Be2N3P [Cc] by the RPA on formation and cohesion (on PBEsol's orbitals) => cohesive energy E_coh from ACFDT-RPA 5.11 eV atom⁻¹, E_f (RPA) -1.07 eV atom⁻¹